KMoO2(AsO4) (space group Fddd) by r²SCAN → density 3.54 g/cm³, energy above competing phases 17 meV/atom, cohesive energy 4.77 eV/atom
orthorhombic Ca2HfS4 (calcium hafnium sulfide) (space group Pbam, #55) by r2SCAN+rVV10 → density 4.11 g/cm³, energy above competing phases 18 meV/atom, cohesive energy 5.52 eV/atom
orthorhombic intermetallic Mg2Au (space group Pnma, #62) by r²SCAN → density 7.16 g/cm³, energy above competing phases -9 meV/atom, cohesive energy 2.80 eV/atom, states at Fermi level 0.34 per eV per atom
V2Re2RuSi (space group Cmmm) by GGA-PBEsol → density 12.68 g/cm³, states at Fermi level 0.34 per eV per atom
tetragonal RbLiS (rubidium lithium sulfide) (space group P4/nmm, #129) by r²SCAN → density 2.92 g/cm³, energy above competing phases -28 meV/atom
cubic ScRh3H4 (scandium rhodium hydride) (space group P-43m, #215) by r²SCAN → density 8.02 g/cm³, energy above competing phases -64 meV/atom, cohesive energy 4.17 eV/atom, states at Fermi level 0.04 per eV per atom
hexagonal AcS3 (actinium sulfide) (space group P63/m, #176) by r²SCAN → density 3.96 g/cm³, energy above competing phases 723 meV/atom, cohesive energy 4.00 eV/atom
double perovskite NaLa2TaO6 by GGA-PBEsol → density 7.00 g/cm³